Computed values

compound; system; method; remark; result
hydroxylated (101) face of α-cristobalite SiO2 with 4.9 OH nm⁻² present as single silanols; "band of the O-H stretch of weakly hydrogen-bonded OH bonded to Si (the lower in wavenumber of 2 such; one mode per cell) at the reacting site before the step O-HfI3* + H2O → O-HfI2(OH)* + HI (earlier: HfI4 binds at O-H and loses I as HI), 1.6 nm² cell"; rev-vdW-DF2; -; mean length of the stretching bonds 0.977 Å
hydroxylated m-HfO2(-111) with 2.3 terminal and 2.3 bridging OH groups per nm²; band of the O-H stretch of hydrogen-bonded OH bonded to three Hf (one mode per cell) at the reacting site after the step O-H* + O-MoO2Cl* → (O)2MoO2* + HCl (earlier: MoO2Cl2 binds at O-H and loses Cl as HCl), 1.3 nm² cell; r2SCAN+rVV10; "other bonds also changed, which the equation doesn't show; the product may have lower forms"; "mean length of the stretching bonds 0.973 Å; Cartesian force constant between the bond's two atoms (along the bond) 44.6 eV/Å²; hydrogen-bond length from H to O 2.03 Å"
β-Si3N4(0001) with 6.0 NH2 and 6.0 NH per nm²; band of the antisymmetric C-H stretch of CH3 bonded to O (4 modes per cell) at the reacting site after the step N-H* + Si(nPr)(OMe)3 → N-Si(nPr)(OMe)2* + MeOH, 1.5 nm² cell; rev-vdW-DF2; the product may have lower forms; mean length of the stretching bonds 1.104 Å